formula & space group & theory & one-shot GW band gap [eV] \\
\hline
InNbO4 & P2/c & derived from G0W0 from r2SCAN & 5.00 \\